- As vacancy in the interfacial region between Al₂O₃ and the In-terminated InAs(001) substrate, InAs side of interface 1 (upper cation-terminated (001) face, against Al₂O₃), 2.0 Å deep, coordinated by 4 In: HSE06 hybrid DFT (remark: one site in one model; one charge is only metastable; includes a wider rearrangement of the stack; the defect moves or rebonds away from this site; a charge may be bound only by the small cell; this method missed its lab check; includes rebonding) vertical CTL from q = -1 to q = 0 with respect to the InAs VBM 0.42 eV, ionic relaxation energy in charge state 0 after a vertical transition from charge state -1 0.61 eV, ΔQ between the relaxed geometries of charge states 0 and -1 25.0 amu^½ Å